Simulation summary

Within PBEsol, tetragonal Li₂ZnSiTe₄ (space group #82) is found to have a mean electron mass of 0.69 electron masses.
Within r2SCAN, InAl4As4Sb (space group I-4m2) (at 4 GPa) is found to have an onset of strong absorption (10 per μm) of 2.797 eV, a reflectance at 589 nm of 30.25 %, a refractive index at 589 nm of 3.443, an extinction coefficient at 589 nm of 0.058, a refractive index at 193 nm of 1.382 and an extinction coefficient at 193 nm of 2.782.
rhombohedral V₂WRe₂ intermetallic (space group #166) was studied in PBEsol, where its density of states within about 0.2 eV of the Fermi level equals 0.548 states/eV per atom, its shear modulus (Hill average) equals 149.1 GPa, its Young's modulus (Hill average) equals 385.2 GPa, its elastic constant C11 equals 496.3 GPa, its elastic constant C12 equals 208.5 GPa and its elastic constant C13 equals 213.6 GPa.
Within HSE06, CuInSe2 (space group R-3m) is found to have an energy of formation of -0.4 eV per atom. In the lab, CuInSe2 (I-42d) shows a formation enthalpy of -200 kJ/mol, or -0.52 eV/atom.
Within GFN1-xTB (tight binding), cubic TiRu₇ intermetallic (space group #225) is found to have a volume of 14 Å³ per atom.
tetragonal TiPt₉Cu₂ intermetallic (space group #139) (ordered I4/mmm structure with 67% unlike-atom pairs) was studied in MACE-MPA-0 (machine-learned potential), where its shear modulus (Hill average) equals 84.38 GPa, its Young's modulus (Hill average) equals 224.6 GPa, its highest zone-centre vibration of the computed cell equals 216.3 cm⁻¹, its energy relative to the P4/mmm order equals 15.76 meV/atom, its Poisson's ratio (Hill average) equals 0.331 and its longitudinal speed of sound in a polycrystal equals 4.326 km/s.
In3GeBi (space group P21/m) was studied in PBEsol, where its lowest optical phonon at the zone centre (negative if imaginary) equals 24.74 cm⁻¹.
monoclinic Pt₂Sn₃ intermetallic (space group #11) was studied in PBEsol, where its density of states within about 0.2 eV of the Fermi level equals 0.337 states/eV per atom and its energy relative to the P63/mmc structure equals 81.52 meV/atom.
Within rev-vdW-DF2, Au6BBi2 (space group Fm-3m) (remark: doubtful) is found to have a density of states within about 0.2 eV of the Fermi level of 0.387 states/eV per atom.
tetragonal Ca₂MoSeO₈ (space group #82) ([110], [001] shear strain component = +5.4%) was studied in HSE06, where its calculated smallest direct gap equals 5.552 eV, its energy relative to the unstrained cell equals 3.955 meV/atom and its shear stress equals 1.919 GPa.
hexagonal HfN (hafnium nitride) (space group #194) (ε_[0001] = -0.75%, uniaxial) was studied in r2SCAN, where its lattice constant a equals 3.148 Å, its lattice constant c equals 5.386 Å, its density equals 13.83 g/cm³, its mean distance to the nearest neighbour equals 2.262 Å, its shortest distance from Hf to its first shell of neighbours equals 2.262 Å and its longest distance from Hf to its first shell of neighbours equals 2.262 Å. As measured, unstrained HfN (fcc, Fm-3m) has a density of 13.84 g/cm³ (theoretical density).
Within TM, tetragonal Fe₆GaGe (iron gallium germanide) (space group #123) (biaxially strained by +3% in the (001) plane) is found to have a density of states within about 0.2 eV of the Fermi level of 0.460 states/eV per atom, a spin polarisation near the Fermi level of -49.23 %, a largest spin moment on one atom of 2.420 μB, an energy relative to the unstrained cell of 10.85 meV/atom and a mean in-plane stress, positive in tension of 4.143 GPa.
Hf2NiAl3 (space group R-3m) was studied in PBEsol+DMFT, where its calculated band gap equals 0.0 eV.
Within BLYP, hexagonal CsBrF₂ (space group #194) is found to have a volume of 34 Å³ per atom.
Within r2SCAN, orthorhombic Ag₂Sn intermetallic (space group #63) is found to have an elastic Debye temperature of 187.7 K.
Within r2SCAN, orthorhombic LaTaN₂O (space group #69) (biaxially strained by +1.5% in the (100) plane) is found to have a volume of 13 Å³ per atom.